DFT results

hexagonal Mg2Mo3O8 in P63mc, #186, Bi_Mg (6-fold site), 1 in every 4 substituted
functional: HSE06
remark: doubtful: this method may have relaxed the cell to another structure than the given one
computed width of the largest electronic gap close to EF: 1.252 eV
computed E_gap (HOMO-LUMO): 0.000 eV

tetragonal Ru2CoAl3(1 0 1) slab in P4/mmm, #123, 8.4 Å thick film
functional: r2SCAN+SOC
remark: doubtful
D(E) averaged from about 0.2 eV below to about 0.2 eV above EF: 0.578 states/eV per atom

orthorhombic Zr5In(0 1 0) slab in Cmmm, #65, 20.4 Å thick film
functional: r2SCAN+D3(BJ)
D(E) averaged from about 0.2 eV below to about 0.2 eV above EF: 1.300 states/eV per atom

triclinic Bi2Ti4O11 in P-1, #2
functional: LDA
computed width of the largest electronic gap close to EF: 2.061 eV
computed E_gap (HOMO-LUMO): 2.061 eV
observed: Bi2Ti4O11 (monoclinic, C2/c): optical gap 3.24 eV (powder, UV-Vis diffuse reflectance)

tetragonal Ca2Ag(1 0 0) slab in I4/mcm, #140, 14.8 Å thick film
functional: HSE06
remark: doubtful: it includes the strain energy of another functional's geometry
surface energy per unit area: 0.7 J m⁻²

orthorhombic V3Al(0 1 0) slab in Cmmm, #65, 8.5 Å thick film
functional: WC
remark: doubtful: it includes the strain energy of another functional's geometry
surface energy per unit area: 2.1 J m⁻²

monoclinic Ca3Mg2Al7(1 0 0) slab in C2/m, #12, 13.8 Å thick film
functional: r2SCAN
remark: doubtful: it includes the strain energy of another functional's geometry
surface energy per unit area: 0.9 J m⁻²

BaSrCdPBi in Cmc21, (110) surface, 13.3 Å film
functional: SCAN
E_vac − E_CBM: 2.1 eV

tetragonal Ca3MgIn12 in P4/mmm, #123, neutral Mg_Ca (site 1 of 2), 32-atom simulation cell
functional: r2SCAN
D(E) averaged from about 0.4 eV below to about 0.4 eV above EF: 0.443 states/eV per atom

Cd5Zn5S8Se2 in Cm, neutral Se vacancy (site 1 of 2), 40-atom cell, from the pure elements
functional: HSE06
remark: doubtful: it includes the strain energy of another functional's geometry
formation energy E_f: 3.0 eV

SrLaGaO4 in I4mm, (100) surface, 9.6 Å film
functional: HSE06
average nearest-neighbor distance: 2.085 Å
slab thickness between the outermost nuclei: 8.146 Å
minimum atomic pair distance r_min: 1.888 Å

PdNi4Cu4 in I4/mmm, (110) surface, 10.7 Å film
functional: LDA
magnetic moment per atom: 0.2 Bohr magnetons per atom